DFT results

Calculations on Ta4GeP3 (C2) with r2SCAN meta-GGA yield a mean Ge–neighbor distance (6 nearest neighbors) of 2.580 angstrom and a mean P–neighbor distance (6 nearest neighbors) of 2.549 angstrom.